At the LDA level, c-Zr3N4 in I-43d shows a theoretical max. energy gap near EF of 0.598 eV and a theoretical gap between the highest occupied and lowest unoccupied levels of 0.598 eV. In experiments on it, the band gap is 1.6 eV (cubic (c-Zr3N4)).